Crystal	Space group	System	Functional	Remark	Result
HfSi₂	Cmcm, no. 63	isolated [001] nanowire with a diameter of 1.3 nm, made, longitudinal transport at 300 K, one 30-atom Hf₁₀Si₂₀ unit per period	r2SCAN meta-GGA	not checked against measurements	conductance in the ballistic limit 5.94 G₀; specific ballistic conductance G_b/A 0.345 ×10¹⁵ S/m²; ballistic conductance per unit area relative to bulk 0.826; (σ/τ)/(σ/τ)_bulk at equal constant τ 0.432
Ni₂Si	Pnma, no. 62	isolated [010] nanowire with a diameter of 0.81 nm, made, longitudinal transport at 300 K, one 18-atom Ni₁₂Si₆ unit per period	r2SCAN meta-GGA	not checked against measurements; partly reconstructed from the ideal cut	conductance in the ballistic limit 4.45 G₀; specific ballistic conductance G_b/A 0.664 ×10¹⁵ S/m²; ballistic conductance per unit area relative to bulk 1.02; (σ/τ)/(σ/τ)_bulk at equal constant τ 0.913
Al₃Ni₂	P3̄m1, no. 164	isolated [101̄0] nanowire with a diameter of 0.47 nm, made, longitudinal transport at 300 K, one 9-atom Al₅Ni₄ unit per period	PBEsol on rescaled r²SCAN geometries	not checked against measurements; partly reconstructed from the ideal cut; functionals differ widely on its moments; its moments gain little, and may vanish with more k-points	ballistic quantum conductance at ΔE_F = -0.2 eV 2.06 G₀; ballistic quantum conductance at ΔE_F = -0.1 eV 2.67 G₀; ballistic quantum conductance at ΔE_F = +0.1 eV 2.36 G₀; ballistic quantum conductance at ΔE_F = +0.2 eV 2.08 G₀
Al₃Ru₂	I4/mmm, no. 139	isolated [110] nanowire with a diameter of 1.21 nm, made, longitudinal transport at 300 K, one 37-atom Al₂₂Ru₁₅ unit per period	r2SCAN meta-GGA	not checked against measurements; magnetic here, unlike the bulk, perhaps spuriously; functionals differ widely on its moments	ballistic quantum conductance at ΔE_F = -0.2 eV 4.63 G₀; ballistic quantum conductance at ΔE_F = -0.1 eV 4.90 G₀; ballistic quantum conductance at ΔE_F = +0.1 eV 6.12 G₀; ballistic quantum conductance at ΔE_F = +0.2 eV 6.08 G₀
Al₃Pd₂	P3̄m1, no. 164	isolated [21̄1̄0] nanowire with a diameter of 0.76 nm, made, longitudinal transport at 300 K, one 12-atom Al₇Pd₅ unit per period	RPBE on rescaled r²SCAN geometries	not checked against measurements; partly reconstructed from the ideal cut	ballistic quantum conductance at ΔE_F = -0.2 eV 2.49 G₀; ballistic quantum conductance at ΔE_F = -0.1 eV 2.17 G₀; ballistic quantum conductance at ΔE_F = +0.1 eV 3.10 G₀; ballistic quantum conductance at ΔE_F = +0.2 eV 3.23 G₀
ZrN	Fm3̄m, no. 225	isolated [110] nanowire with a diameter of 1.07 nm, made, longitudinal transport at 300 K, one 24-atom Zr₁₂N₁₂ unit per period	PBEsol on rescaled r²SCAN geometries	not checked against measurements; another spin state competes	conductance in the ballistic limit 5.91 G₀; specific ballistic conductance G_b/A 0.521 ×10¹⁵ S/m²; ballistic conductance per unit area relative to bulk 0.455; (σ/τ)/(σ/τ)_bulk at equal constant τ 0.181; proportion of the ballistic conductance G_bal in the spin channel with the higher transmission 50 %
Al3Ir	P63/mmc	free-standing 0.98 nm diameter [0001] nanowire, 38 atoms per repeat, as Al28Ir10, 300 K, current along the wire	PBEsol on rescaled r²SCAN geometries	not checked against measurements; partly reconstructed from the ideal cut; run without spin, though it may be magnetic	conductance in the ballistic limit 4.84 G₀; specific ballistic conductance G_b/A 0.501 ×10¹⁵ S/m²; ballistic conductance per unit area relative to bulk 1.28; (σ/τ)/(σ/τ)_bulk at equal constant τ 0.880
Re	P63/mmc	free-standing 0.65 nm diameter [0001] nanowire, 10 atoms per repeat, 300 K, current along the wire	RPBE on rescaled r²SCAN geometries	not checked against measurements	ballistic quantum conductance at ΔE_F = -0.2 eV 7.12 G₀; ballistic quantum conductance at ΔE_F = -0.1 eV 6.40 G₀; ballistic quantum conductance at ΔE_F = +0.1 eV 6.00 G₀; ballistic quantum conductance at ΔE_F = +0.2 eV 6.05 G₀